With r²SCAN, we obtain for the (001) surface of In2PAs in P213 (7.4 Å film) (remark: doubtful: the cells may differ in a second way, such as a distortion that only some of them made, so their differences needn't come from the stated change) an ionization energy of 5.50 eV.

With GGA-PBE, we obtain for the hexagonal ZnSe (101̄0) surface (3.5 Å film) an ionization energy of 5.61 eV. Experimentally, ZnSe (F-43m) has an ionisation energy of 6.82 eV (vacuum-cleaved surface).